Computed values

crystal; system; functional; remark; electron-impact ionisation rate coefficient for Maxwellian electrons at kT = 2 eV [m³/s]; electron-impact ionisation rate coefficient for Maxwellian electrons at kT = 3 eV [m³/s]; electron-impact ionisation rate coefficient for Maxwellian electrons at kT = 5 eV [m³/s]; electron-impact ionisation rate coefficient for Maxwellian electrons at kT = 10 eV [m³/s]
gaseous MgBr2; name: magnesium dibromide; binary-encounter-Bethe (BEB) theory on G0W0 levels//ωB97X-D3(BJ); not checked against measurements; 4e-16; 3.4e-15; 2.1e-14; 9.7e-14
gaseous AlMe(NiPr2); name: (diisopropylamido)(methyl)aluminium; binary-encounter-Bethe (BEB) theory on G0W0 levels//ωB97X-D3(BJ); not checked against measurements; 1.2e-15; 7.4e-15; 4.2e-14; 2e-13
gaseous AlCl2(OiPr); name: dichloro(isopropoxo)aluminium; binary-encounter-Bethe (BEB) theory on G0W0 levels//ωB97X-D3(BJ); not checked against measurements; 2.7e-16; 2.8e-15; 2.2e-14; 1.3e-13
gaseous VMe3; name: trimethylvanadium; binary-encounter-Bethe (BEB) theory on G0W0 levels//ωB97X-D3(BJ); not checked against measurements; 5.3e-16; 3.9e-15; 2.3e-14; 1.1e-13
gaseous Sb(iPr)Cl2; name: dichloro(isopropyl)antimony; binary-encounter-Bethe (BEB) theory on G0W0 levels//ωB97X-D3(BJ); not checked against measurements; 5.1e-16; 4.3e-15; 2.9e-14; 1.5e-13
gaseous Hf(OMe)4(PMe3); name: tetramethoxo(trimethylphosphine)hafnium; binary-encounter-Bethe (BEB) theory on G0W0 levels//ωB97X-D3(BJ); not checked against measurements; 1.1e-15; 8.2e-15; 5.2e-14; 2.7e-13
gaseous CaI; name: calcium monoiodide; binary-encounter-Bethe (BEB) theory on G0W0 levels//ωB97X-D3(BJ); not checked against measurements; 2.7e-15; 1.2e-14; 4.3e-14; 1.4e-13
gaseous MoMeF5; name: pentafluoro(methyl)molybdenum; binary-encounter-Bethe (BEB) theory on G0W0 levels//ωB97X-D3(BJ); not checked against measurements; 5.4e-17; 7.7e-16; 8e-15; 5.9e-14
gaseous Si2Me6; name: hexamethyldisilane; binary-encounter-Bethe (BEB) theory on G0W0 levels//ωB97X-D3(BJ); not checked against measurements; 7e-16; 5.7e-15; 3.8e-14; 2e-13
gaseous GeH2MeCl; name: chloro(methyl)germane; binary-encounter-Bethe (BEB) theory on G0W0 levels//ωB97X-D3(BJ); not checked against measurements; 2e-16; 2e-15; 1.5e-14; 7.8e-14
gaseous Co(EtCp); name: (ethylcyclopentadienyl)cobalt; binary-encounter-Bethe (BEB) theory on G0W0 levels//ωB97X-D3(BJ); not checked against measurements; 1.4e-15; 7.9e-15; 3.9e-14; 1.7e-13
gaseous SiH(OMe); name: hydrido(methoxo)silicon; binary-encounter-Bethe (BEB) theory on G0W0 levels//ωB97X-D3(BJ); not checked against measurements; 3.6e-16; 2.4e-15; 1.4e-14; 6.6e-14
gaseous RhF(NH2); name: amidofluororhodium; binary-encounter-Bethe (BEB) theory on G0W0 levels//ωB97X-D3(BJ); "not checked against measurements; a ground state's spin is unsure"; 3e-16; 2.3e-15; 1.4e-14; 7e-14
gaseous MoO2(NH2)(iPr-amd); name: amido(N,N'-diisopropylacetamidinato)dioxomolybdenum; binary-encounter-Bethe (BEB) theory on G0W0 levels//ωB97X-D3(BJ); not checked against measurements; 9e-16; 7.2e-15; 4.7e-14; 2.5e-13
gaseous ICl3; name: iodine trichloride; binary-encounter-Bethe (BEB) theory on G0W0 levels//ωB97X-D3(BJ); not checked against measurements; 3.8e-16; 3.4e-15; 2.3e-14; 1.2e-13
gaseous SnMe3F; name: fluorotrimethyltin; binary-encounter-Bethe (BEB) theory on G0W0 levels//ωB97X-D3(BJ); not checked against measurements; 2.3e-16; 2.2e-15; 1.7e-14; 9.4e-14